Within HSE06-D3(BJ) on r²SCAN+rVV10 geometries, In₂Te₃ bilayer (α-In₂Se₃ type) with the upper layer fourfold side down on the lower layer fourfold side up, sliding from AcBbA BcCaB to AcBbA CaAbC (bottom-up stacking notation, uppercase anions) (remark: not checked against measurements; a layer's own planes slip at some shifts, so it may keep its form only by symmetry) is found to have a change in the electrostatic potential jump, upper minus lower vacuum of 58.0 mV and a 2D switchable OOP polarization (half the absolute change in dipole moment per area) of 0.257 pC/m.